Calculated properties

compound; space group; case; method; result
InAl3P2AsSb; P1, no. 1; -; DFT-HSE06; "highest Gamma-point phonon wavenumber of the calculated cell 428.3 1/cm; enthalpy of mixing ΔH_mix from the I-4 end members In4P2AsSb and Al4P2AsSb 3.807 meV per atom"
Ge2SnTe2S2; Cm, no. 8; -; MS1; calculated bandgap 0.0 eV
Al4P2AsSb; Amm2, no. 38; -; HSE12; calculated bandgap 1.3 eV
PtZr2S3Se3; P3m1, no. 156; -; SevenNet-l3i5+D3(BJ) (machine-learned potential); E_f -1.1 eV atom⁻¹
MoS3; Imma, no. 74; -; HISS; mean atomic volume 19 A^3/atom
La2AsTe; R-3m; -; DFT-HSE06; E_f -1.9 eV atom⁻¹
ZrPtS3Te; P3m1; +1% biaxial strain in the (0001) plane, other dimensions held; HSE06+D3(BJ); calculated bandgap 0.4 eV
Ga2Ir3Sr; P6/mmm, no. 191; -; SCAN; calculated bandgap 0.0 eV